1. 2H-LaBr<sub>2</sub>: r2SCAN+rVV10 ρ 4.91 g/cm3, cohesive energy 4.46 eV per atom
2. hexagonal Au<sub>2</sub>InBi (P-6m2, No. 187): DFT (r2SCAN) ρ 12.37 g/cm3, cohesive energy 3.02 eV per atom, electronic density of states at the Fermi level N(E<sub>F</sub>) 0.34 per eV per atom
3. hexagonal ordered Hf<sub>0.75</sub>Ti<sub>0.25</sub>O (P-6m2, No. 187): DFT (r2SCAN) ρ 11.74 g/cm3, formation energy with respect to competing phases 423 meV/atom, cohesive energy 6.86 eV per atom
4. rhombohedral Sr<sub>3</sub>NiInO<sub>6</sub> (R-3c, No. 167): DFT (r2SCAN) ρ 5.95 g/cm3, formation energy with respect to competing phases 0 meV/atom, cohesive energy 5.04 eV per atom, electronic density of states at the Fermi level N(E<sub>F</sub>) 0.49 per eV per atom
5. KNaCdO2 (C2/c): DFT (r2SCAN) ρ 4.00 g/cm3, formation energy with respect to competing phases -3 meV/atom, cohesive energy 3.06 eV per atom
6. orthorhombic TlCuTe (Pnma, No. 62): r2SCAN+rVV10 ρ 9.07 g/cm3, formation energy with respect to competing phases 51 meV/atom, cohesive energy 3.16 eV per atom
7. rhombohedral Li<sub>5</sub>Cu<sub>9</sub>S<sub>9</sub> (R3m, No. 160): DFT-PBEsol ρ 4.14 g/cm3, electronic density of states at the Fermi level N(E<sub>F</sub>) 0.47 per eV per atom
8. orthorhombic BaHgAl (Pnma, No. 62): DFT (LDA) ρ 7.78 g/cm3, electronic density of states at the Fermi level N(E<sub>F</sub>) 0.67 per eV per atom